Simulation summary

PBEsol gives a neutral O vacancy (site 1 of 4) in O9ReW2 (space group Cmmm, orthorhombic) (24 atoms per supercell, pure elements as reference) a formation enthalpy of 3.81 eV. SevenNet-0 (machine-learned potential) gives a neutral Sn antisite on the Pb site in Bi2O6PbSn (space group R-3, rhombohedral) (40 atoms per supercell, pure elements as reference) a formation enthalpy of 0.16 eV. SevenNet-0 (machine-learned potential) gives a neutral Co antisite on the Ga site (8-fold site) in Co4Ga3Sn (space group R-3m, rhombohedral) (32 atoms per supercell, pure elements as reference) a formation enthalpy of 0.85 eV. PET-MAD-S 1.6 (machine-learned potential) gives a neutral H interstitial defect in Pd5Sn (space group R32, rhombohedral) (Sn-rich limit, 24-atom supercell) a formation enthalpy of 0.01 eV. PET-OMat-S (machine-learned potential) gives a neutral He interstitial defect in Co7Mn (space group Fm-3m, cubic) (Co-rich limit, 32-atom supercell) a formation enthalpy of 46.26 eV. r2SCAN gives a neutral N vacancy (site 1 of 3) in Al2In2N3P (space group Pm, monoclinic) (-2.4% biaxial epitaxial strain on (001) (ordered-phase indexing), 32-atom simulation cell, elemental phases as reference) (remark: doubtful: it includes the strain energy of another functional's geometry) a formation enthalpy of -1.20 eV. PET-OMat-S (machine-learned potential) predicts that a neutral Te vacancy (site 4 of 4) in In5Te8Zn (space group C2, monoclinic) (28 atoms per supercell, pure elements as reference) has a formation enthalpy of 1.06 eV. r2SCAN predicts that a neutral Ag vacancy (site 4 of 4) in Ag9Ga2Sn (space group P4/mmm, tetragonal) (24 atoms per supercell, pure elements as reference) (remark: doubtful) has a formation enthalpy of 0.43 eV. r2SCAN gives a neutral Ge vacancy (site 1 of 4) in Ge7Y4 (space group P21, monoclinic) (Y-rich limit, 44-atom supercell) a formation enthalpy of -1.20 eV. r²SCAN-L predicts that a neutral C vacancy (site 1 of 2) in Hf4C3Ge (space group P63/mmc) (48-atom cell, from the pure elements) (remark: doubtful: it includes the strain energy of another functional's geometry) has a formation enthalpy of 2.47 eV. PBEsol gives a neutral Te vacancy in Cd7Se5Te2 (space group I-4m2, tetragonal) (28 atoms per supercell, pure elements as reference) a formation enthalpy of 2.32 eV. r²SCAN+rVV10 predicts that a neutral Ga antisite on the In site (next to 3 As and 1 P) in As6Ga4In3P (space group P1, triclinic) (28 atoms per supercell, pure elements as reference) has a formation enthalpy of -0.19 eV. r²SCAN+rVV10 predicts that a neutral N interstitial defect in NiTi2 (space group I4/mcm, tetragonal) (Ni-rich limit, 24-atom supercell) (remark: doubtful: a label or description may not fit the structure that was computed) has a formation enthalpy of -2.66 eV. PBEsol gives a neutral Hf-on-In antisite in Hf6PdIn2 (space group P-62m) (27-atom cell, from the pure elements) a formation enthalpy of 0.62 eV. PBEsol gives a neutral Zn vacancy (6-fold site) in Ba2In2Zn3 (space group C2/m, monoclinic) (28 atoms per supercell, pure elements as reference) a formation enthalpy of 0.67 eV. PBEsol gives a neutral Pd-on-Ti antisite (site 2 of 4) in Ti8PdNi3 (space group P4/mmm) (48-atom cell, from the pure elements) a formation enthalpy of 0.10 eV.